First-principles data

crystal; symmetry; case; functional; energy relative to the unstrained cell [meV/atom]; mean in-plane stress, positive in tension [GPa]
Fe3Pt2Pd3; P-4m2; +4.5% biaxial strain in the (001) plane, other dimensions held; MACE-MPA-0 (machine-learned potential); 65.11; 14.24